gas-phase reaction ZnMe(OMe) → ZnMe + OMe; ωB97M-V//PBE0-D3(BJ) (remark: not checked against measurements); BDE_298: 355.8 kJ/mol; reaction Gibbs free energy at 298 K and 1 bar: 314 kJ/mol; reaction Gibbs free energy at 500 K and 1 bar: 283 kJ/mol; reaction Gibbs free energy at 700 K and 1 bar: 252 kJ/mol
α-cristobalite SiO₂(101) at a hydroxyl coverage of 4.9 nm⁻² (one OH per silanol Si), reaction O-SiH(NMe2)2* + NH2 → O-SiH(NMe2)(NMeCH2)* + NH3 (hydrogen abstraction by a radical; following O-H* + SiH(NMe2)3 → O-SiH(NMe2)2* + HNMe2; the grafted Si is bonded to one O of the surface), 1.63 nm² supercell; HSE06-D3(BJ)//r²SCAN+rVV10 with a CCSD(T) cluster correction (remark: not checked against measurements); overall reaction energy ΔE (isolated reactants → isolated products): -0.63 eV; E(adsorbed products before desorption) − E(separated reactants): -0.77 eV; energy cost of releasing the product molecule from the surface into the gas phase: 0.14 eV
reaction Ru(cymene)(chd)* → Ru(cymene)* + chd* on Ru(0001), chd: 1,3-cyclohexadiene, cymene: p-cymene; harmonic transition-state theory on RPBE//rev-vdW-DF2 (remark: the path may rise further; only an estimate, as no saddle converged); log10 of the site-normalized backward rate constant in s⁻¹ at unit coverages, 300 °C: -15.0; log10 of the reactive sticking coefficient at 300 °C: -20.5
clean Si(001) 2×1, reaction GeH4(g) → GeH3* + H* (dissociative adsorption; GeH3 goes to the Si atom and H to the As atom) at the two atoms of one dimer (bare Si and bare As), 2.36 nm² surface cell; rev-vdW-DF2//r²SCAN+rVV10 (remark: r2SCAN+rVV10 missed its lab check on barriers; a lower path may exist); barrier height referenced to the adsorbed state: 0.78 eV; ΔE‡ measured from the infinitely separated reactants: 0.61 eV; overall barrier height, largest energy difference between any state and a later, higher one: 0.78 eV
amorphous indium gallium zinc oxide with an atomic ratio of In:Ga:Zn = 5:1:6, O atom (bonded to 3 In and 1 Zn; 2.70 Å from the defect) at an O vacancy holding one H (charge -1; as H on metal; the missing O was bonded to 2 In and 2 Zn; nearest metals In at 1.6 Å, In at 1.9 Å, In at 2.5 Å, Zn at 2.5 Å and Zn at 2.8 Å); HSE06 on r²SCAN geometries (remark: such values missed their lab check; a learned potential made the glass; it may ionize in a larger cell; metals trap two of the electrons, and in HSE06 such forms are almost never as stable as charge +1; includes a lasting rearrangement of the glass); C_Q(¹⁷O): 3.43 MHz
free pair of neutral zinc and yttrium atoms, ΔE = E_pair − ΣE_atom, lowest electronic state identified; scalar-relativistic r²SCAN (remark: not checked against measurements); energy relative to the separated atoms at R = 2 Å: 2.492 eV; energy relative to the separated atoms at R = 2.2 Å: 0.919 eV; energy relative to the separated atoms at R = 2.4 Å: 0.165 eV; energy relative to the separated atoms at R = 2.6 Å: -0.134 eV; energy relative to the separated atoms at R = 2.8 Å: -0.269 eV
InGaZnO₄ quenched into the amorphous state at 3 K ps⁻¹, O atom (bonded to 2 Ga and 1 Zn; 2.77 Å from the defect) at an O vacancy holding one H (charge +1; as H on metal; the missing O was bonded to 1 In, 1 Ga and 2 Zn; nearest metals Ga at 1.9 Å, Zn at 2.1 Å, Zn at 2.5 Å, In at 2.6 Å and Ga at 3.5 Å); r2SCAN meta-GGA (remark: such values missed their lab check; a learned potential made the glass); C_Q(¹⁷O): 4.35 MHz; electric-field-gradient (EFG) asymmetry η: 0.77
perovskite DyAlO3, stress-free, space group Pnma, pseudocubic axes a ≤ b ≤ c, single domain at 0 K and fixed strain; DFT (PBEsol); a-axis static dielectric constant: 16.3; b-axis static k value: 16.9; static dielectric tensor component εcc: 16.9
carbon (C) (space group Fd3̄m), C vacancy in the core of an undissociated 60° dislocation, Burgers vector 1/2⟨110⟩, line along ⟨110⟩, glide plane (111), core structure: glide set, with a 5/7 ring and its core atoms paired along the line, one defect per 10.1 Å of line; HSE06 on r²SCAN geometries (remark: the same calculation in r2SCAN missed its lab check in Si); segregation energy from the bulk (charge state -1) to the dislocation core (charge state 0), Fermi level at mid-gap, sign chosen so that positive means attraction: 4.68 eV; binding energy to the dislocation in charge state 0 (positive = attractive): 5.05 eV; binding energy to the dislocation in charge state -1 (positive = attractive): 3.65 eV
cubic tricobalt tetroxide; rev-vdW-DF2 (remark: open d shells are described poorly without a U; only collinear orders in a small cell were searched); net magnetisation per formula unit: 0.00 Bohr magnetons; maximum local magnetic moment: 2.26 Bohr magnetons [experiment: ordered moment 3.4 μB (spinel, for Co, neutron diffraction)]
P42/nmc-phase HfO₂ whose cation sites are 3.12% Mg and whose O sites are 1.56% vacant, the vacancies compensating the dopant, epitaxially strained to the (111) plane of the polar phase at +1% biaxial strain, in its own lowest-energy orientation, single Hf₃₁MgO₆₃ SQS; DFT-LDA (remark: the same calculation in r2SCAN+rVV10 missed its lab check; the tetragonal cell is distorted, and is tetragonal only on average); mean static dielectric constant at fixed strain: 37.5; static relative permittivity perpendicular to the film plane, strain held fixed, 4-fold axis inclined about 55° to the normal: 33.3; lowest principal static dielectric constant at constant strain: 22.1; middle principal static relative permittivity at fixed strain: 39.4; highest principal component of the static clamped-strain permittivity: 51.2
copper interstitial in hydrogenated SiCN glass, 39 at.% hydrogen, charge q = 0, average of all cells; r²SCAN+rVV10 on r²SCAN geometries (remark: not checked against measurements; the glass is a bond-switching model); migration barrier over 10 Å from the lowest-energy site: 1.53 eV
gas-phase reaction Ta(OtBu)5 + NH3 → Ta(NH2)(OtBu)4 + tBuOH; PBE0-D3(BJ) (remark: not checked against measurements); ΔH_rxn at 298 K: 40.2 kJ/mol; molar reaction entropy Δ_rS_m at 298 K and 1 bar: 39 J/(mol K)
Ir(211) slab with a CHC adsorbate layer, surface cell area 1.09 nm²; RPBE//rev-vdW-DF2; E_f per adsorbate at 0.9 nm⁻² (average, referenced to CH₄(g) and H₂(g)): 2.25 eV; E_f per adsorbate at 2.7 nm⁻² (average, referenced to CH₄(g) and H₂(g)): 2.26 eV; E_f per adsorbate at 3.7 nm⁻² (average, referenced to CH₄(g) and H₂(g)): 2.51 eV; E_f per adsorbate at 5.5 nm⁻² (average, referenced to CH₄(g) and H₂(g)): 2.77 eV; E_f per adsorbate at 6.4 nm⁻² (average, referenced to CH₄(g) and H₂(g)): 3.00 eV; E_f per adsorbate at 7.3 nm⁻² (average, referenced to CH₄(g) and H₂(g)): 3.19 eV
isolated slab of 10 cation layers cleaved from bulk rutile TiO₂ (P42/mnm) along the (001) plane, 2 by 2 cell, each surface having taken up 2 H₂O for every 84 Å²; one-shot HSE06 on r²SCAN+rVV10 orbitals and geometries (remark: not checked against measurements; sensitive to the arrangement of H; the k-mesh can miss a band edge); energy from the valence band maximum to the vacuum level (average of both surfaces): 7.92 eV
polar dissociation of an isolated GeF₂Br₂ molecule to GeF₂Br⁺ and Br⁻ by electron impact; CCSD(T)//ωB97X-D3(BJ) (remark: not checked against measurements); thermochemical onset at 0 K: 9.17 eV
breaking of the silicon-silicon bond in SiH₂(OH)-SiH₃ (a molecular model of silicon) by the OH⁻ ion in water, explicit solvation by 3 further H2O, 1 mol dm⁻³ etchant, by an associative mechanism; r²SCAN-D4/SMD//B3LYP-D4 (remark: this method missed its lab check); Gibbs energy ΔG of the post-reactive complex relative to the reactants at infinite separation (25 °C): -110.3 kJ/mol
K₆ZnBi₅ (space group Pmmn), r²SCAN meta-GGA geometry, axes labelled b, c, a from longest to shortest; PBEsol + Boltzmann transport with a constant mean free path (remark: not checked against measurements; without dispersion, so weakly bound layers or chains may lie too far apart; its Fermi surface is small, so slight doping could change this greatly); transverse orbital magnetoresistance Δρ/ρ at Bλ = 100 T nm (averaged over three axes): 2.2 %; transverse orbital magnetoresistance Δρ/ρ at Bλ = 1000 T nm (averaged over three axes): 120 %; longitudinal orbital magnetoresistance Δρ/ρ at Bℓ = 100 T nm, averaged over three axes: 1.7 %; longitudinal orbital magnetoresistance Δρ/ρ at Bℓ = 1000 T nm, averaged over three axes: 54 %
bare Ru(0001) versus amorphous SiO2 with 4.1 OH per nm², initial uptake of (ethylcyclopentadienyl)(pyrrolyl)ruthenium after the inhibitor bis(dimethylamino)dimethylsilane (100 Pa; a full layer wherever it stays), precursor at 10 Pa; transition-state theory on rev-vdW-DF2//r²SCAN+rVV10 (no better than guessing on published processes) (remark: this method missed its lab check on sticking probabilities; first steps on ideal surfaces, not a film's selectivity; one patch of a glass that a learned potential made; the slab has a lower form; this approach missed its lab check on selectivity; uptake on Ru(0001) may be too high; uptake on SiO2 is rough); log10 of the uptake rate ratio of Ru(0001) to SiO₂ at 150 °C: 2.1; log10 of the uptake rate ratio of Ru(0001) to SiO₂ at 250 °C: 0.7
β-silicon nitride, P-for-N substitution (PN), defect charge 0, near-Cs geometry, strictly C1; r2SCAN meta-GGA; average distance between the defect P atom and 3 neighboring Si atoms: 2.097 Å; net integrated spin magnetization: 0 Bohr magnetons
one Ru atom on free-standing monolayer 1H-WS2 with two neighbouring empty S columns; HSE06+rVV10 on r²SCAN+rVV10 geometries (remark: the same calculation in r2SCAN+rVV10 missed its lab check); E_ads at the most favorable site, referenced to the isolated atom, positive for binding: 4.81 eV; saddle-point energy for passing through, measured from the free-atom limit: -2.76 eV; energy relative to an adatom on the pristine sheet at its deepest site: -2.58 eV; transition-state energy of through-layer migration, adatom on the pristine layer as reference: -0.54 eV
elementary step SiHN(C(CH₃)(NCH₃))(CH₃)* → SiH* + Me-amd* on the (111) surface of rhodium, Me-amd: N,N'-dimethylacetamidinate; rev-vdW-DF2 (remark: not checked against measurements); reaction energy at infinite separation of the adsorbed species: -0.10 eV
non-crystalline Ga-Zn oxide of metal composition Ga:Zn = 5:1, Ga atom (with a share of the trapped electrons; neighbours O at 1.85 and 1.92 Å; H at 1.63 Å; nearest metal Ga at 2.48 Å; 1.35 Å from the defect) at an O vacancy holding one H (charge -1; as H on metal; the missing O was bonded to 3 Ga; nearest metals Ga at 1.3 Å, Ga at 2.0 Å, Ga at 2.4 Å, Ga at 3.0 Å and Ga at 3.5 Å); HSE06 on r²SCAN geometries (remark: such values missed their lab check; a learned potential made the glass; metals trap two of the electrons, and in HSE06 such forms are almost never as stable as charge +1; the sign means little, as η is near 1); ⁷¹Ga quadrupolar coupling constant C_Q: 17.3 MHz; electric-field-gradient (EFG) asymmetry η: 0.91
fluorinated wurtzite ZnO(0001), with 5.6 bridging F per nm², band of the symmetric Zn-F stretch of F bonded to three Zn (mixed with the motion of the slab's own bonds; 6 modes per cell), cell area 1.1 nm²; rev-vdW-DF2 (remark: such values missed their lab check in r2SCAN+rVV10; the slab has an unscreened polarization field; less sure, as it couples to atoms that were held); intensity-weighted mean harmonic frequency: 353 cm^-1
O atom transfer from adsorbed HCO to the Si-terminated NiSi₂(111) surface, leaving CH*; rev-vdW-DF2; C–O distance in the transition state, breaking bond: 1.99 Å; TS imaginary mode frequency with a frozen slab (absolute value): 540 cm^-1; net adsorbate charge at the transition state from Bader analysis: -2.21 e; ΔE_ZPE‡ for the forward reaction: -0.08 eV
reaction cyclo[C(CHC)CCHCHCH]* → cyclo[CCCHCHCH]* + CHC* on Al-terminated RuAl(100); harmonic transition-state theory on rev-vdW-DF2 (remark: this method missed its lab check on barriers); log10 of the forward rate constant in s⁻¹ at 200 °C: -0.2; log10 of the forward rate constant in s⁻¹ at 300 °C: 2.2; log10 of the forward rate constant in s⁻¹ at 400 °C: 3.9; log10 of the site-normalized backward rate constant in s⁻¹ at unit coverages, 300 °C: 2.6
silicon (Si), Ta on a lattice site (TaSi), defect charge +1, Ta relaxes away from the ideal site; PBEsol (partly with r²SCAN force constants) + T-matrix (remark: not checked against measurements; from a small supercell, whose images affect the defect strongly); phonon frequency at the scattering resonance: 2.1 THz
unsupported c-HfO₂(111) film (P4̄3m, 5 cation layers), at -1.5% biaxial strain, bare, held to its symmetry; r²SCAN+rVV10 (remark: not checked against measurements; keeps its phase only while its symmetry is held); average cation Bader charge in cation layer 1 (counted from the positive polar surface): 2.68 e; average cation Bader charge in cation layer 2 (counted from the positive polar surface): 2.69 e; average cation Bader charge in cation layer 3 (counted from the positive polar surface): 2.68 e; average cation Bader charge in cation layer 4 (counted from the positive polar surface): 2.68 e; average cation Bader charge in cation layer 5 (counted from the positive polar surface): 2.67 e
Ruddlesden-Popper phase Sr₂TiO₄ with 4 Ca substituted for Sr in a cell of 4 formula units, lowest arrangement found, stress-free, space group P-421m, the ideal Ruddlesden-Popper cell's axes a ≤ b; DFT-LDA (remark: the same calculation in PBEsol on the r2SCAN+rVV10 structure missed its lab check); optical dielectric constant along the a axis: 5.15; b-axis optical permittivity: 5.15; optical dielectric constant along the c axis: 4.85
Ti adatom on freestanding monolayer 2H-WS₂ under 4% biaxial tensile strain; dielectric-dependent range-separated hybrid r²SCAN; charge state with the lowest formation energy at midgap EF: 0.00 e; upper end of the range of stable charges: 2 e; minimum stable charge state: 0.00 e
amorphous In-Ga-Zn oxide (In:Ga:Zn = 4:1:1), O atom (bonded to 3 In and 1 Ga at 1.99 to 2.24 Å), defect-free, quenched sample 4; HSE06 on r²SCAN geometries (remark: such values missed their lab check; a learned potential made the glass); C_Q(¹⁷O): 3.06 MHz
adsorption system of Cr(CO)₆ on hydroxylated ZrO₂(1̄11) (monoclinic phase), 4.5 bridging OH nm^-2, molecularly adsorbed at 0.75 per nm²; ωB97M-V//r²SCAN+rVV10 (remark: not checked against measurements); adsorption energy, defined as E(adsorbate/surface) − E(surface) − E(free adsorbate): -0.76 eV